First-principles data

Crystal & System & Method & Remark & Ratio of the best direction's lattice thermal conductivity to the worst's at 300 K by the Boltzmann equation in a learned potential \\
\hline
A-site-ordered perovskite SrCu$_{3}$Sn$_{4}$O$_{12}$ & temperature: 300 & Boltzmann equation in PET-OMat, on a structure that the potential relaxed and DFT didn't & without scattering by spins & 1.00 \\